La2YRh (Pnma) was studied in r²SCAN, where its La 5d PDOS per atom integrated over occupied states equals 2.3, its occupied La 5d band center relative to the Fermi level equals -1.51 eV, its La 4f PDOS per atom integrated over occupied states equals 0.1, its occupied La 4f band center relative to the Fermi level equals -1.63 eV, its Y 4d PDOS per atom integrated over occupied states equals 1.7 and its occupied Y 4d band center relative to the Fermi level equals -1.40 eV.

Within r²SCAN, Sc2MgGa2 (P4/mbm) is found to have an interband ε_2 at 3 eV of 9.7 and an interband ε_2 at 5 eV of 11.

Within r²SCAN, LaScPt2Ga (I-4m2) is found to have a R at λ = 450 nm of 34 %, a R at λ = 550 nm of 48 %, a R at λ = 633 nm of 50 % and a R at λ = 650 nm of 51 %.

MgZn2Cl6 (Ibam) was studied in r2SCAN+rVV10, where its calculated E_g equals 5.09 eV.